First-principles data

With DFT-r2SCAN, we obtain for an arsenic-on-nitrogen substitution (AsN) (next to 3 Ga and 1 In) in orthorhombic In$_4$Ga$_3$AlN$_8$ (Cmm2) (substituted fraction x = 1/16) a substitution energy E$_{sub}$ of 2.09 eV.